DFT results

[transition-state theory on rev-vdW-DF2//r2SCAN+rVV10] W(110) (clean surface), reaction MoOCl4 → MoOCl3* + Cl* at a full inhibitor layer of 3-hexyne (bound by hexyne → C6H9* + ½ H2; 3.4 per nm²), less one molecule per cell,, 1.48 nm² supercell, gas pressure 10 Pa (remark: not checked against measurements; from a constrained structure, not a true saddle; its electronic state is in doubt; with estimated vibrations): log10 of the reverse rate constant in s⁻¹ (400 °C) = 12.2
[r²SCAN] H interstitial in amorphous InGaZnO4 (cooling rate 270 K/ps), average over sites (remark: a learned potential made the glass; not checked against measurements; leaves out levels buried in the valence band, so may be too shallow; some of its traps are shallow in r2SCAN, and may ionise in a larger cell): filled Kohn-Sham defect level relative to the conduction band minimum (charge -1, as a hydroxyl beside two trapped electrons) = -0.39 eV
[transition-state theory on optB88-vdW//r2SCAN+rVV10] amorphous HfO2 surface with an OH density of 6.7 nm⁻², reaction [C5H7O2]* + HfCl4 → Cl* + [C5H7O2]HfCl3* at a full inhibitor layer of acetylacetone (enol) (bound by Hacac + OH* → C5H7O2* + H2O; 3.3 per nm²), 1.19 nm² supercell, gas pressure 10 Pa (remark: not checked against measurements; from a constrained structure, not a true saddle; one patch of a glass that a learned potential made; the top may be a constrained point on the way into the layer; with estimated vibrations): Arrhenius activation energy of the reaction from the adsorbed state (250 °C) = 0.18 eV, log10 of the rate constant of the reaction from the adsorbed state in s⁻¹ (250 °C) = 11.7, log10 of the forward rate per site in s⁻¹, ignoring the reverse reaction (250 °C) = 2.9
[r²SCAN] Ga-doped 3C-SiC (F-43m) with 3.12% of the C sites substituted (1.5×10²¹ cm⁻³), periodic charge-neutral doping, pristine r2SCAN lattice constants, SOC not included (remark: not checked against measurements; the valence band edge is ill-defined): calculated mean energy of the majority-spin Ga p level in the gap (above the valence band edge) = 0.75 eV, calculated bottom of the majority-spin Ga p level in the gap (above the valence band edge) = 0.41 eV, calculated top of the majority-spin Ga p level in the gap (above the valence band edge) = 1.01 eV, filling of the majority-spin Ga p level in the gap = 100 %, share on Ga of the majority-spin Ga p level in the gap = 29 %